DFT results

| compound | space group | theory | electronic specific heat coefficient γ [mJ/(mol K²)] |
|---|---|---|---|
| trigonal RaAcAu3Pb | P3m1 | PBEsol with the coupling to phonons | 8.96 |
| rhombohedral LaBe2Al | R3m | PBEsol with the coupling to phonons | 6.02 |
| HfB | Cmcm | PBEsol with the coupling to phonons | 3.17 |
| cubic Pd2GaSi | Fm-3m | PBEsol with the coupling to phonons | 5.31 |
| cubic ScTiRhPd | F-43m | PBEsol with the coupling to phonons | 20.12 |
| ScPd5Al2 | I4/mmm | PBEsol with the coupling to phonons | 4.84 |
| rock-salt YSe | Fm-3m | PBEsol with the coupling to phonons | 4.11 |
| cubic Ti2RuIr | Fm-3m | PBEsol with the coupling to phonons | 24.33 |